Simulation summary

Ti3TaN4 (Pm-3m) by r2SCAN => L* value 93, a* (CIELAB colour) -1, b* coordinate in CIELAB colour space 21, chroma in the CIE L*a*b* colour space 21
YAuGa (Pnma) by r2SCAN => Y 4d projected DOS at the Fermi level (states/eV per Y atom) 0.59, Au 5d projected DOS at the Fermi level (states/eV per Au atom) 0.081, Ga 4s projected DOS at the Fermi level (states/eV per Ga atom) 0.018, Ga 4p projected DOS at the Fermi level (states/eV per Ga atom) 0.38
Zr6NiSb2 (P-62m) by r2SCAN => average Bader volume per Zr atom 18.1 Å3, average Bader volume per Ni atom 22.1 Å3, average Bader volume per Sb atom 30.7 Å3
BaBe2N2 (I4/mcm) by r2SCAN + spin-orbit coupling => VB spin splitting 0.00 meV, valence-band spin-splitting constant 0.00 eV Å, spin splitting ΔCB 0.00 meV, conduction-band spin-splitting coefficient α 0.00 eV Å
Ca5PbS6 (C2/m) by r2SCAN => atomic volume 24 Å³ per atom
Rb4ScNp3Te8 (R-3m) by r2SCAN+rVV10 => minimum Sc–Te interatomic distance 3.01 angstrom, minimum Np–Te interatomic distance 3.16 angstrom, minimum Rb–Te interatomic distance 3.59 angstrom
KGdZnSe3 (Cmcm) by r2SCAN+rVV10 shifted to the HSE06 gap => static refractive index n(0) 2.34, high-frequency dielectric constant ε∞ 5.49, n(589 nm) 2.49, long-wavelength birefringence 0.119, birefringence Δn at 589 nm 0.158, Abbe number (νd) 12
MgZr3Rh2 (P4mm) by r2SCAN => R at λ = 450 nm 54 %, R at λ = 550 nm 50 %, R at λ = 633 nm 53 %, R at λ = 650 nm 53 %